First-principles data

compound, case, method, remark, result
α-cristobalite SiO2(101) with 4.9 single silanols per nm², "C atom (in C4H10AlO; bonded to 3 H and Al) of the adsorbed product of the step O-H* + AlMe2(OiPr) → O-AlMe(OiPr)* + CH4, coverage 0.61 per nm²", r2SCAN ΔSCF on r2SCAN+rVV10 geometries, "its lab check passed, but had no case like this; the product may have lower forms", C 1s XPS peak position on a binding-energy scale zeroed at the adsorbate-free surface's vacuum level and calibrated with one measured line 289.04 eV
Ru(0001) with a quarter monolayer of atomic oxygen adsorbed at hcp hollows in a (2×2) arrangement, "C atom (bonded to H, 2 C and Ru; C-C 1.42 to 1.51 Å, C-Ru 2.21 Å; one of 3 alike) of intact adsorbed (benzene)(1,3-cyclohexadiene)ruthenium, coverage = 0.99/nm2", PBEsol ΔSCF on r2SCAN+rVV10 geometries, "its lab check passed, but had no case like this; the hole is probably overscreened in this small cell", Fermi-referenced C 1s XPS binding energy calibrated to a single measured peak 284.07 eV
pristine Mo(110), "C atom (bonded to H and 2 C, and to Mo of the surface; C-C 1.43 to 1.45 Å, C-surface Mo 2.58 Å) of intact adsorbed aniline, coverage = 0.89/nm2", PBEsol ΔSCF on r2SCAN+rVV10 geometries, "its lab check passed, but had no case like this", Fermi-referenced C 1s XPS binding energy calibrated to a single measured peak 284.72 eV